InGaZnO$_4$ (amorphous, low density, 4.75 g/cm³), In atom (bonded to 5 O at 2.04 to 2.38 Å), pristine, quenched model 2 | r²SCAN (remark: such values missed their lab check, which had only other elements; a learned potential made the glass) | C_Q(¹¹⁵In): -188 MHz | η$_Q$: 0.53